Simulation summary

K2MoO2S2 (C2/c), (001) surface, 4.1 Å film
functional: SevenNet-l3i5 (machine-learned potential)
surface energy: 0.11 J/m²

Hg4Zn12SeS15 (Cm)
functional: r2SCAN+SOC
computed widest gap near the Fermi level: 1.531 eV
computed gap between filled and empty levels: 1.531 eV

GdNiGa4 (P21/m), Hf substituting for Gd, 1 in 4
functional: PBEsol
lattice constant a: 4.016 Å
lattice constant b: 6.476 Å
lattice constant c: 7.781 Å
mean distance from the doped site to its 17 nearest neighbours: 3.142 Å
change in volume per atom: -1.994 %

intermetallic PtAg (Pmmn), Au<sub>Ag</sub> defect, 1/16 substitution
functional: PBEsol
lattice constant a: 2.778 Å
lattice constant b: 4.708 Å
lattice constant c: 4.831 Å
mean distance from the doped site to its 14 nearest neighbours: 2.946 Å
change in volume per atom: 0.136 %

TiMo<sub>3</sub>Se<sub>8</sub> (titanium molybdenum selenide) (Pmm2), As<sub>Se</sub> defect (site 3 of 4), 1/16 substitution
functional: HSE06
density of states within about 0.4 eV of the Fermi level: 0.329 states/eV per atom

diniobium carbide (Nb<sub>2</sub>C) (P-3m1), (10-10) facet, 5.4 Å thick layer
functional: r2SCAN
work function: 3.32 eV

intermetallic Ti<sub>2</sub>Ru<sub>3</sub>Ni<sub>2</sub>Al<sub>3</sub> (P4mm), (110) facet, 8.5 Å thick layer
functional: PBEsol
surface energy: 2.28 J/m²

In<sub>4</sub>AlN<sub>2</sub>As<sub>3</sub> (Cm), Si<sub>In</sub> defect (next to 4 As), 1/12 substitution
functional: PBEsol
substitution energy: -0.36 eV